Simulation summary

C2F6S (P21/m) was studied in r2SCAN+D3(BJ), where its volume equals 13 Å^3/atom.

Ag2TeI4 (I4/m, No. 87) was studied in r2SCAN+D3(BJ)-ATM, where its E_form equals -0.4 eV atom⁻¹.

Within HSE12s, Ti2Co2Al (Immm, No. 71) is found to have a calculated E_gap of 0.0 eV.

In4Al3As2Sb5 (R3m, No. 160) was studied in BEEF-vdW, where its volume equals 32 Å^3/atom.

Li2InAlSe4 (I-42m, No. 121) was studied in mBEEF, where its calculated E_gap equals 2.3 eV.

Within PBEsol, NbNiGe (P4/nmm, No. 129) is found to have an electronic density of states near the Fermi level (within about 0.2 eV) of 0.836 states/eV per atom, a Hill shear modulus of 83.18 GPa, a Hill Young's modulus E_H of 219.8 GPa, a second-order elastic constant C11 of 277.4 GPa, a second-order elastic constant C12 of 168.5 GPa and a second-order elastic constant C13 of 158.6 GPa.

Within SevenNet-0 (machine-learned potential), Hf2VAu (P4/mmm, No. 123) (remark: without LO-TO splitting) is found to have a highest optical phonon frequency at Γ of 176 cm⁻¹.

Sr2TlInBr5Cl (P1, No. 1) was studied in PBEsol, where its calculated E_gap equals 3.4 eV.

Within r2SCAN, TiPtSi (F-43m, No. 216) is found to have a calculated minimum direct energy gap of 2.067 eV.

NiAlIn (F-43m, No. 216) was studied in MS1 (remark: doubtful), where its electronic density of states near the Fermi level (within about 0.4 eV) equals 0.389 states/eV per atom.

Ga2AlAs2P (Cm, No. 8) was studied in PBEsol, where its harmonic mean of the directional hole effective masses equals 0.212 mₑ, its Hill shear modulus equals 43.48 GPa, its Hill Young's modulus E_H equals 109.3 GPa, its ω_max(Γ) of the simulation cell equals 421.4 cm⁻¹, its excess enthalpy over a mechanical mixture of Cmc21 Ga2AlP3 and Cmc21 Ga2AlAs3 equals 5.922 meV/atom and its VRH Poisson's ratio equals 0.257.

Within r2SCAN+rVV10, CaCdOSe (P63mc, No. 186) is found to have a harmonic mean of the directional hole effective masses of 0.419 mₑ.

Nb4VCrMn6 (I4/mmm, No. 139) was studied in HSE06, where its calculated E_gap equals 0.0 eV.

Within HSE06, ordered Mg0.125Cd0.875S (P3m1, No. 156) is found to have a calculated E_gap of 2.4 eV.

Within r2SCAN, La2Br4ICl (Amm2, No. 38) is found to have a lowest Γ-point phonon frequency excluding acoustic modes (imaginary reported as negative) of 49.20 cm⁻¹, an average ε_∞ of 3.932 and an orientationally averaged refractive index in the long-wavelength limit of 1.983.

WNb5C6 (P-6m2) was studied in PBEsol, where its bulk modulus equals 305 GPa.

Within r2SCAN, ZrMoS2Te2 (P3m1, No. 156) is found to have an electronic density of states near the Fermi level (within about 0.2 eV) of 0.272 states/eV per atom.

Within r2SCAN, Rb4Au2HCl (P2/m, No. 10) is found to have an ω_max(Γ) of the simulation cell of 447.5 cm⁻¹.

As measured, unstrained SrSe (NaCl type, Fm-3m) has a smallest direct gap of 4.47 eV (single crystal, 2 K, direct gap at X point). B1 SrSe (-1.2% biaxial strain in the (001) plane) was studied in HSE06, where its calculated minimum direct energy gap equals 3.692 eV.

NaIrS2 (P-3m1, No. 164) was studied in PBEsol, where its second-order elastic constant C13 equals 41.35 GPa, its second-order elastic constant C33 equals 97.96 GPa, its second-order elastic constant C44 equals 27.17 GPa, its VRH Poisson's ratio equals 0.280, its isotropic aggregate V_P equals 4.508 km s⁻¹ and its shear sound speed (polycrystalline) equals 2.491 km s⁻¹.

Rb2Na4Ag2SO3 (Pm) was studied in PBEsol (remark: doubtful: the cell and its end members may not have kept one structure), where its excess enthalpy over a mechanical mixture of Pnnm RbNa2AgO2 and Pnnm RbNa2AgS2 equals 15.91 meV/atom.

In4Sb3Bi (P-43m, No. 215) (+1.5% biaxial strain in the (001) plane) was studied in BEEF-vdW, where its calculated E_gap equals 0.0 eV.

Within SevenNet-l3i5 (machine-learned potential), BaZnBO3F (P-6, No. 174) is found to have an E_form of -2.6 eV atom⁻¹.

Within AM05, In4Co (I4/mmm, No. 139) is found to have an electronic density of states near the Fermi level (within about 0.2 eV) of 0.636 states/eV per atom.